DFT results

Y₂Ni₃ [Cmce] / SevenNet-0 (machine-learned potential) (remark: without LO-TO splitting) / maximum zone-center phonon frequency (no LO-TO splitting) 243 cm^-1
BaNiPb3 [I4mm] / HSE06 (remark: without LO-TO splitting) / maximum zone-center phonon frequency (no LO-TO splitting) 163 cm^-1